Calculated properties

* intermetallic CoPtZn2 (space group P4/mmm, tetragonal): r2SCAN+rVV10 N(E) within ~0.4 eV of E_F 0.287 states/eV per atom, spin polarization ratio near the Fermi energy -15.34 %, largest on-site spin moment 1.677 μB